Task: estimate the r2SCAN result for an O atom (bonded to 4 Zn; 3.76 Å from the defect) at interstitial H (charge -1; as a hydroxyl; nearest metals Zn at 2.4 Å, Zn at 2.4 Å, Zn at 2.4 Å, Zn at 2.6 Å and Zn at 2.7 Å) in a-In-Zn-O (cation ratio In:Zn = 1:5) (remark: not checked against measurements; a learned potential made the glass; metals trap two of the electrons, and in HSE06 such forms are almost never as stable as charge +1; includes a lasting rearrangement of the glass; without the cell's charged background, about 0.2 eV higher per unit of positive charge; with the core hole its sign may differ).
Answer: initial-state O 1s core-level binding energy shift relative to the O average in the defect-free film 0.03 eV and O 1s binding energy shift in the initial-state approximation, relative to the same atom without the defect 0.06 eV

Task: estimate the r2SCAN result for an O atom (bonded to 3 Ga; 2.64 Å from the defect) at an O vacancy holding one H (charge +1; as H on metal; the missing O was bonded to 3 Ga; nearest metals Ga at 1.9 Å, Ga at 2.0 Å, Ga at 2.4 Å, Ga at 2.8 Å and Ga at 3.6 Å) in amorphous Ga2O3 (remark: not checked against measurements; a learned potential made the glass; without the cell's charged background, about 0.2 eV higher per unit of positive charge; with the core hole its sign may differ).
Answer: initial-state O 1s core-level binding energy shift relative to the O average in the defect-free film 0.60 eV and O 1s binding energy shift in the initial-state approximation, relative to the same atom without the defect 0.01 eV

Q: What does r2SCAN give for an O atom (bonded to 2 In and 1 Ga; 2.74 Å from the defect) at interstitial H (charge +1; as a hydroxyl; nearest metals Ga at 2.4 Å, Ga at 2.4 Å, In at 2.8 Å, In at 2.9 Å and Ga at 3.0 Å) in a-In-Ga-O (cation ratio In:Ga = 1:1) (remark: not checked against measurements; a learned potential made the glass; includes a lasting rearrangement of the glass; without the cell's charged background, about 0.2 eV higher per unit of positive charge; with the core hole its sign may differ)?
A: The initial-state O 1s core-level binding energy shift relative to the O average in the defect-free film is -0.20 eV and the O 1s binding energy shift in the initial-state approximation, relative to the same atom without the defect is 0.23 eV.

Q: What does r2SCAN give for an O atom (bonded to 1 In and 2 Ga; 3.16 Å from the defect) at an O vacancy holding two H (charge 0; as two H on metals; the missing O was bonded to 1 In and 2 Zn; nearest metals Zn at 2.0 Å, In at 2.0 Å, Zn at 2.3 Å, In at 3.2 Å and Ga at 3.5 Å) in amorphous In-Ga-Zn-O (In:Ga:Zn = 3:1:2) (remark: not checked against measurements; a learned potential made the glass; with the core hole its sign may differ)?
A: The initial-state O 1s core-level binding energy shift relative to the O average in the defect-free film is 0.75 eV and the O 1s binding energy shift in the initial-state approximation, relative to the same atom without the defect is 0.01 eV.

Q: What does r2SCAN give for an O atom (bonded to 2 In and 1 Ga; 3.60 Å from the defect) at interstitial H (charge -1; as a hydroxyl; nearest metals In at 2.4 Å, Ga at 2.5 Å, Ga at 2.7 Å, In at 2.8 Å and In at 2.8 Å) in amorphous In-Ga-Zn-O (In:Ga:Zn = 1:4:1) (remark: not checked against measurements; a learned potential made the glass; metals trap two of the electrons, and in HSE06 such forms are almost never as stable as charge +1; includes a lasting rearrangement of the glass; without the cell's charged background, about 0.2 eV higher per unit of positive charge; with the core hole its sign may differ)?
A: The initial-state O 1s core-level binding energy shift relative to the O average in the defect-free film is 0.32 eV and the O 1s binding energy shift in the initial-state approximation, relative to the same atom without the defect is -0.08 eV.

Q: What does r2SCAN give for an O atom (bonded to 3 In and 1 Zn; 3.29 Å from the defect) at interstitial H (charge +1; as a hydroxyl; nearest metals Zn at 2.5 Å, Zn at 2.5 Å, In at 2.6 Å, Zn at 2.9 Å and Zn at 2.9 Å) in a-In-Zn-O (cation ratio In:Zn = 1:1) (remark: not checked against measurements; a learned potential made the glass; without the cell's charged background, about 0.2 eV higher per unit of positive charge; with the core hole its sign may differ)?
A: The initial-state O 1s core-level binding energy shift relative to the O average in the defect-free film is -0.04 eV and the O 1s binding energy shift in the initial-state approximation, relative to the same atom without the defect is 0.32 eV.

Q: What does r2SCAN give for an O atom (bonded to 2 In, 1 Ga and 1 Zn; to 2 In and 1 Zn without the defect; 3.63 Å from the defect) at interstitial H (charge +1; as a hydroxyl; nearest metals Ga at 2.5 Å, Zn at 2.6 Å, Zn at 2.8 Å, In at 2.9 Å and In at 2.9 Å) in amorphous In-Ga-Zn-O (In:Ga:Zn = 2:3:1) (remark: not checked against measurements; a learned potential made the glass; without the cell's charged background, about 0.2 eV higher per unit of positive charge; with the core hole its sign may differ)?
A: The initial-state O 1s core-level binding energy shift relative to the O average in the defect-free film is 0.11 eV and the O 1s binding energy shift in the initial-state approximation, relative to the same atom without the defect is 0.30 eV.

Q: What does r2SCAN give for an O atom (bonded to 2 Ga and 1 Zn; to 3 Ga without the defect; 2.01 Å from the defect) at an O vacancy (charge +2; the missing O was bonded to 1 Ga and 3 Zn; nearest metals Ga at 2.1 Å, Zn at 2.7 Å, Zn at 2.8 Å, Zn at 2.9 Å and Ga at 3.2 Å) in amorphous Ga-Zn oxide (Ga:Zn = 1:1) (remark: not checked against measurements; a learned potential made the glass; includes a lasting rearrangement of the glass; without the cell's charged background, about 0.2 eV higher per unit of positive charge; with the core hole its sign may differ)?
A: The initial-state O 1s core-level binding energy shift relative to the O average in the defect-free film is 0.55 eV and the O 1s binding energy shift in the initial-state approximation, relative to the same atom without the defect is 0.26 eV.

Q: What does r2SCAN give for an O atom (neighbours In at 2.15 Å (which has 5 O), In at 2.24 Å (6 O), In at 2.37 Å (4 O), In at 2.45 Å (6 O); 3.46 Å from the defect) at an O vacancy holding one H (charge -1; as H on metal; the missing O was bonded to 3 In; nearest metals In at 1.7 Å, In at 1.9 Å, In at 2.3 Å, Zn at 3.0 Å and In at 3.8 Å) in amorphous In-Zn oxide (In:Zn = 5:1) (remark: not checked against measurements; a learned potential made the glass; it may ionize in a larger cell; metals trap two of the electrons, and in HSE06 such forms are almost never as stable as charge +1; without the cell's charged background, about 0.2 eV higher per unit of positive charge; with the core hole its sign may differ)?
A: The initial-state O 1s core-level binding energy shift relative to the O average in the defect-free film is 0.05 eV and the O 1s binding energy shift in the initial-state approximation, relative to the same atom without the defect is -0.31 eV.

Q: What does r2SCAN give for an O atom (bonded to 3 Ga; 2.88 Å from the defect) at an O vacancy (charge +2; the missing O was bonded to 1 In and 2 Ga; nearest metals Ga at 2.1 Å, In at 2.1 Å, Ga at 2.2 Å, Ga at 2.6 Å and Ga at 3.4 Å) in a-In-Ga-O (cation ratio In:Ga = 1:2) (remark: not checked against measurements; a learned potential made the glass; without the cell's charged background, about 0.2 eV higher per unit of positive charge; with the core hole its sign may differ)?
A: The initial-state O 1s core-level binding energy shift relative to the O average in the defect-free film is 0.84 eV and the O 1s binding energy shift in the initial-state approximation, relative to the same atom without the defect is 0.23 eV.

Task: estimate the r2SCAN result for an O atom (bonded to 2 Ga and 1 Zn; 2.74 Å from the defect) at an O vacancy (charge +2; the missing O was bonded to 2 Ga and 1 Zn; nearest metals Ga at 1.6 Å, Ga at 2.4 Å, Zn at 2.8 Å, Ga at 3.4 Å and Ga at 3.6 Å) in amorphous Ga-Zn oxide (Ga:Zn = 5:1) (remark: not checked against measurements; a learned potential made the glass; without the cell's charged background, about 0.2 eV higher per unit of positive charge; with the core hole its sign may differ).
Answer: initial-state O 1s core-level binding energy shift relative to the O average in the defect-free film -0.16 eV and O 1s binding energy shift in the initial-state approximation, relative to the same atom without the defect 0.24 eV

Q: What does r2SCAN give for an O atom (neighbours Ga at 1.88 Å (which has 4 O), Zn at 1.89 Å (3 O), Zn at 1.93 Å (4 O); 2.51 Å from the defect) at an O vacancy holding one H (charge -1; as H on metal; the missing O was bonded to 2 In and 2 Zn; nearest metals In at 1.7 Å, In at 2.0 Å, Zn at 2.3 Å, Zn at 2.9 Å and Ga at 3.6 Å) in amorphous In-Ga-Zn-O (In:Ga:Zn = 5:1:3) (remark: not checked against measurements; a learned potential made the glass; it may ionize in a larger cell; metals trap two of the electrons, and in HSE06 such forms are almost never as stable as charge +1; without the cell's charged background, about 0.2 eV higher per unit of positive charge; with the core hole its sign may differ)?
A: The initial-state O 1s core-level binding energy shift relative to the O average in the defect-free film is -0.37 eV and the O 1s binding energy shift in the initial-state approximation, relative to the same atom without the defect is -0.82 eV.

Task: estimate the r2SCAN result for an O atom (bonded to 2 In and 2 Zn; 3.08 Å from the defect) at interstitial H (charge -1; as H on metal; nearest metals Zn at 1.6 Å, Zn at 1.7 Å, In at 2.8 Å, Zn at 2.8 Å and Zn at 3.3 Å) in a-In-Zn-O (cation ratio In:Zn = 1:2) (remark: not checked against measurements; a learned potential made the glass; usually not the lowest form at this charge; without the cell's charged background, about 0.2 eV higher per unit of positive charge; with the core hole its sign may differ).
Answer: initial-state O 1s core-level binding energy shift relative to the O average in the defect-free film -0.51 eV and O 1s binding energy shift in the initial-state approximation, relative to the same atom without the defect -0.04 eV

Q: What does r2SCAN give for an O atom (bonded to 1 In, 1 Ga and 1 Zn; 2.90 Å from the defect) at interstitial H (charge +1; as a hydroxyl; nearest metals Zn at 2.3 Å, Zn at 2.4 Å, Zn at 2.5 Å, Ga at 2.6 Å and In at 2.9 Å) in amorphous InGaZnO4 cooled from the melt at 3 K/ps (remark: not checked against measurements; a learned potential made the glass; includes a lasting rearrangement of the glass; without the cell's charged background, about 0.2 eV higher per unit of positive charge; with the core hole its sign may differ)?
A: The initial-state O 1s core-level binding energy shift relative to the O average in the defect-free film is -0.41 eV and the O 1s binding energy shift in the initial-state approximation, relative to the same atom without the defect is -0.12 eV.

Q: What does r2SCAN give for an O atom (bonded to 3 In; 3.06 Å from the defect) at an O vacancy with one H 2.4 Å away (charge -1; as H on metal; the missing O was bonded to 1 In and 3 Zn; the metals nearest to the vacant site are In at 1.7 Å, Zn at 1.8 Å, Zn at 2.0 Å, Zn at 2.3 Å and In at 3.3 Å) in a-In-Zn-O (cation ratio In:Zn = 1:3) (remark: not checked against measurements; a learned potential made the glass; it may ionize in a larger cell; metals trap two of the electrons, and in HSE06 such forms are almost never as stable as charge +1; without the cell's charged background, about 0.2 eV higher per unit of positive charge; with the core hole its sign may differ)?
A: The initial-state O 1s core-level binding energy shift relative to the O average in the defect-free film is -0.28 eV and the O 1s binding energy shift in the initial-state approximation, relative to the same atom without the defect is 0.03 eV.

Task: estimate the r2SCAN result for an O atom (bonded to 2 Ga and 1 Zn; 2.82 Å from the defect) at an O vacancy holding two H (charge +2; as one H on metal and a hydroxyl; the missing O was bonded to 1 Ga and 3 Zn; nearest metals Zn at 1.7 Å, Zn at 2.0 Å, Zn at 2.9 Å, Ga at 3.0 Å and Zn at 3.1 Å) in a-Ga-Zn-O (cation ratio Ga:Zn = 1:2) (remark: not checked against measurements; a learned potential made the glass; includes a lasting rearrangement of the glass; without the cell's charged background, about 0.2 eV higher per unit of positive charge; with the core hole its sign may differ).
Answer: initial-state O 1s core-level binding energy shift relative to the O average in the defect-free film -0.13 eV and O 1s binding energy shift in the initial-state approximation, relative to the same atom without the defect 0.09 eV

Q: What does r2SCAN give for an O atom (of a hydroxyl; neighbours Zn at 1.96 Å (which has 4 O), Zn at 2.00 Å (4 O), Zn at 2.21 Å (4 O); H at 0.979 Å; 0.98 Å from the defect) at interstitial H (charge +1; as a hydroxyl; nearest metals Zn at 2.4 Å, Zn at 2.4 Å, Zn at 2.6 Å, Ga at 2.8 Å and Zn at 2.8 Å) in amorphous In-Ga-Zn-O (In:Ga:Zn = 1:3:6) (remark: not checked against measurements; a learned potential made the glass; includes a lasting rearrangement of the glass; without the cell's charged background, about 0.2 eV higher per unit of positive charge; with the core hole its sign may differ)?
A: The initial-state O 1s core-level binding energy shift relative to the O average in the defect-free film is 1.17 eV and the O 1s binding energy shift in the initial-state approximation, relative to the same atom without the defect is 1.82 eV.

Q: What does r2SCAN give for an O atom (neighbours In at 2.17 Å (which has 5 O), In at 2.27 Å (5 O), In at 2.28 Å (6 O), In at 2.39 Å (5 O); 2.44 Å from the defect) at interstitial H (charge -1; as H on metal; nearest metals In at 1.8 Å, In at 2.1 Å, In at 2.8 Å, In at 2.9 Å and In at 3.5 Å) in a-In-Ga-O (cation ratio In:Ga = 3:1) (remark: not checked against measurements; a learned potential made the glass; usually not the lowest form at this charge; without the cell's charged background, about 0.2 eV higher per unit of positive charge; with the core hole its sign may differ)?
A: The initial-state O 1s core-level binding energy shift relative to the O average in the defect-free film is 0.04 eV and the O 1s binding energy shift in the initial-state approximation, relative to the same atom without the defect is -0.23 eV.

Q: What does r2SCAN give for an O atom (bonded to 4 Zn; 3.69 Å from the defect) at an O vacancy with one H 2.6 Å away (charge -1; as H on metal; the missing O was bonded to 1 Ga and 2 Zn; the metals nearest to the vacant site are Zn at 1.4 Å, Zn at 1.5 Å, Zn at 1.8 Å, Ga at 2.5 Å and Zn at 2.9 Å) in a-Ga-Zn-O (cation ratio Ga:Zn = 1:5) (remark: not checked against measurements; a learned potential made the glass; it may ionize in a larger cell; metals trap two of the electrons, and in HSE06 such forms are almost never as stable as charge +1; without the cell's charged background, about 0.2 eV higher per unit of positive charge; with the core hole its sign may differ)?
A: The initial-state O 1s core-level binding energy shift relative to the O average in the defect-free film is -0.28 eV and the O 1s binding energy shift in the initial-state approximation, relative to the same atom without the defect is 0.01 eV.

Task: estimate the r2SCAN result for an O atom (bonded to 4 Zn; 3.14 Å from the defect) at an O vacancy (charge +2; the missing O was bonded to 2 In and 2 Zn; nearest metals In at 2.2 Å, Zn at 2.5 Å, Zn at 2.5 Å, Zn at 2.9 Å and Zn at 3.2 Å) in amorphous In-Ga-Zn-O (In:Ga:Zn = 5:1:6) (remark: not checked against measurements; a learned potential made the glass; includes a lasting rearrangement of the glass; without the cell's charged background, about 0.2 eV higher per unit of positive charge; with the core hole its sign may differ).
Answer: initial-state O 1s core-level binding energy shift relative to the O average in the defect-free film -0.20 eV and O 1s binding energy shift in the initial-state approximation, relative to the same atom without the defect 0.19 eV

Task: estimate the r2SCAN result for an O atom (bonded to 1 In and 2 Ga; 3.18 Å from the defect) at an O vacancy with one H 2.2 Å away (charge -1; as H on metal; the missing O was bonded to 1 In and 2 Ga; the metals nearest to the vacant site are Ga at 1.0 Å, Ga at 1.8 Å, In at 2.7 Å, In at 3.0 Å and Zn at 3.4 Å) in amorphous In-Ga-Zn oxide (In:Ga:Zn = 2:1:1) (remark: not checked against measurements; a learned potential made the glass; metals trap two of the electrons, and in HSE06 such forms are almost never as stable as charge +1; without the cell's charged background, about 0.2 eV higher per unit of positive charge; with the core hole its sign may differ).
Answer: initial-state O 1s core-level binding energy shift relative to the O average in the defect-free film -0.29 eV and O 1s binding energy shift in the initial-state approximation, relative to the same atom without the defect -0.25 eV

Task: estimate the r2SCAN result for an O atom (bonded to 3 In and 1 Zn; 3.08 Å from the defect) at an O vacancy (charge 0; the missing O was bonded to 3 In; nearest metals In at 2.1 Å, In at 2.2 Å, In at 2.8 Å, In at 3.6 Å and In at 3.6 Å) in amorphous In-Ga-Zn-O (In:Ga:Zn = 10:1:1) (remark: not checked against measurements; a learned potential made the glass; it may ionize in a larger cell; includes a lasting rearrangement of the glass; with the core hole its sign may differ).
Answer: initial-state O 1s core-level binding energy shift relative to the O average in the defect-free film 0.36 eV and O 1s binding energy shift in the initial-state approximation, relative to the same atom without the defect 0.16 eV

Task: estimate the r2SCAN result for an O atom (bonded to 1 In and 2 Ga; 2.96 Å from the defect) at interstitial H (charge +1; as a hydroxyl; nearest metals Ga at 2.4 Å, In at 2.6 Å, Ga at 2.7 Å, In at 2.7 Å and Ga at 2.8 Å) in a-In-Ga-O (cation ratio In:Ga = 2:1) (remark: not checked against measurements; a learned potential made the glass; without the cell's charged background, about 0.2 eV higher per unit of positive charge; with the core hole its sign may differ).
Answer: initial-state O 1s core-level binding energy shift relative to the O average in the defect-free film 0.63 eV and O 1s binding energy shift in the initial-state approximation, relative to the same atom without the defect 0.19 eV

Q: What does r2SCAN give for an O atom (bonded to 1 In, 1 Ga and 1 Zn; to 2 In, 1 Ga and 1 Zn without the defect; 3.69 Å from the defect) at an O vacancy holding two H (charge 0; as two H on metals; the missing O was bonded to 2 In and 2 Zn; nearest metals Zn at 1.8 Å, In at 2.2 Å, In at 2.4 Å, Zn at 2.6 Å and Ga at 3.3 Å) in amorphous In-Ga-Zn-O (In:Ga:Zn = 1:1:2) (remark: not checked against measurements; a learned potential made the glass; with the core hole its sign may differ)?
A: The initial-state O 1s core-level binding energy shift relative to the O average in the defect-free film is 0.14 eV and the O 1s binding energy shift in the initial-state approximation, relative to the same atom without the defect is 0.02 eV.